Computed values

| Formula | Symmetry | Case | Theory | Result |
|---|---|---|---|---|
| tetragonal AgRuScY | P4mm | (110) facet, 7.0 Å slab | TASK | density of states N(E) averaged over approximately E_F ± 0.2 eV 0.635 states/eV per atom |
| monoclinic Ni2Ir8V | C2/m | (100) facet, 19.5 Å slab | MS1 | density of states N(E) averaged over approximately E_F ± 0.2 eV 0.997 states/eV per atom |
| tetragonal Pt3Co | I4/mmm | (100) facet, 3.8 Å slab | r2SCAN+rVV10 | density of states N(E) averaged over approximately E_F ± 0.2 eV 0.746 states/eV per atom; degree of spin polarisation around E_F -18.68 %; maximum spin magnetic moment on a single atom 2.434 μ_B |
| V3WCr | C2/m | (110) surface, 8.7 Å film | HSE06 | density of states N(E) averaged over approximately E_F ± 0.2 eV 0.650 states/eV per atom |
| tetragonal AlAg4Au5 | P4/mmm | (110) facet, 4.2 Å slab | PBEsol | density of states N(E) averaged over approximately E_F ± 0.2 eV 0.341 states/eV per atom |
| rhombohedral AuV6 | R-3 | (10-10) facet, 12.9 Å slab | PBEsol | density of states N(E) averaged over approximately E_F ± 0.2 eV 1.091 states/eV per atom |
| IrCo5Al6 | Cmmm | (010) surface, 12.1 Å film | PBEsol | density of states N(E) averaged over approximately E_F ± 0.2 eV 0.504 states/eV per atom |
| tetragonal SnPt8 | I4/mmm | (110) facet, 11.8 Å slab | TASK | density of states N(E) averaged over approximately E_F ± 0.2 eV 1.000 states/eV per atom |
| tetragonal CrMo8 | I4/mmm | (110) facet, 13.1 Å slab | MS1 | density of states N(E) averaged over approximately E_F ± 0.2 eV 0.728 states/eV per atom |
| orthorhombic Mo2WGe6 | Immm | (010) facet, 8.2 Å slab | HSEsol | density of states N(E) averaged over approximately E_F ± 0.2 eV 0.429 states/eV per atom |
| monoclinic PtSnTaS6 | Cm | - | optB86b-vdW | density of states N(E) averaged over approximately E_F ± 0.2 eV 0.413 states/eV per atom |
| AlGaZn2Zr2 | - | film with its surfaces parallel to the (11-20) planes, around 8 Å in thickness | r2SCAN | density of states N(E) averaged over approximately E_F ± 0.2 eV 0.547 states/eV per atom |